Computed values

DFT-r2SCAN run on ZrAuSb₂ [Amm2, no. 38] finished: volume = 23.0 Å³/atom
DFT-r2SCAN run on CeIrAlH2 [P63/mmc], 193Ir Mössbauer spectrum finished: isomer shift against Ir metal (Ir) = 0.84 mm/s